Calculated properties

According to PET-OMat-S+D3(BJ) (machine-learned potential), Au<sub>3</sub>SbS<sub>3</sub> (#161) has a ΔE<sub>f</sub> of -0.18 eV/atom.
At the PBEsol+D4 level, Se (P3121) shows a B<sub>0</sub> of 39 GPa. In experiments on it, the bulk modulus is 8.3 GPa (298 K).